1. Hf₃S₄Se₂ (C2/m), ultrathin sheet, layer count 1: PET-MAD-S 1.6+D3(BJ) (machine-learned potential) ΔHf -1.70 eV/atom
2. NiCu (C2/m): GGA-PBEsol cell volume per atom 10.8 Å³/atom